* glassy InGaZnO4, O atom (bonded to 1 In, 2 Ga and 1 Zn; 3.53 Å from the defect) at interstitial H (charge +1; as a hydroxyl; nearest metals In at 2.5 Å, In at 2.7 Å, Ga at 2.7 Å, Ga at 2.9 Å and In at 3.1 Å): HSE06 on r2SCAN geometries (remark: such values missed their lab check; a learned potential made the glass) quadrupole coupling C_Q of ¹⁷O -2.32 MHz